formula & space group & method & remark & alloy formation enthalpy from the Amm2 parent compounds YRhC₂ and LaRhC₂ [meV per atom] \\
\hline
LaY₂Rh₃C₆ & C2, no. 5 & rev-vdW-DF2 & doubtful: it includes the strain energy of another functional's geometry & 18.87 \\
La2YRh3C6 & C2 & rev-vdW-DF2 & doubtful: it includes the strain energy of another functional's geometry & 17.26 \\